Calculated properties

* bare monoclinic ZrO2(-111), band of the skeletal bend at N bonded to two C and two Zr (mixed with the rock of CH3 bonded to N; the higher in wavenumber of 2 such; one mode per cell) at the reacting site after the step SiMe3(NMe2) → SiMe3* + NMe2*, 1.3 nm² cell: r²SCAN+rVV10 (remark: such values missed their lab check in r2SCAN+rVV10; the product may have lower forms) wave number (harmonic) 539 cm-1, vibrational wavenumber in the harmonic approximation with hydrogen exchanged for deuterium 458 cm-1
* amorphous gallium zinc oxide with an atomic Ga:Zn ratio of 5:1, Ga atom (bonded to 5 O; 2.82 Å from the defect) at interstitial H (charge -1; as H on metal; nearest metals Ga at 1.5 Å, Ga at 2.5 Å, Ga at 2.8 Å, Ga at 2.9 Å and Ga at 2.9 Å): r2SCAN (remark: such values missed their lab check; a learned potential made the glass; usually not the lowest form at this charge; includes a lasting rearrangement of the glass) ⁷¹Ga quadrupole coupling constant (C_Q) 13.8 MHz, electric field gradient asymmetry parameter 0.48
* (10-10) surface of fluorinated wurtzite-type ZnO, 11.9 F atoms/nm², ligand transfer F* + B(NMe2)3 → NMe2* + BF(NMe2)2, which hands NMe2 to a top Zn atom (originally bonded to 4 F and 1 O), surface area of 1.34 nm² per cell: r²SCAN+rVV10 (remark: its electronic state is in doubt; the surface is metastable, as it has a lower form) zero-point correction to the adsorption energy before reaction -0.02 eV
* cubic GaAs, (Se_{As}–N_{As}) defect complex, charge 0, spin 1/2, about Cs symmetry, nucleus: As with 4 Ga at 2.44 to 2.50 Å, 2.5 Å from the atom with the most spin, mean of 2 alike: DD-PBE0 on HSE06 geometries (remark: this charge is never the stable one; the cell is far too small for this state) quadrupole coupling constant e²qQ/h of ⁷⁵As 31.7 MHz, N↑ − N↓ in the atom's Voronoi cell 0.028 electrons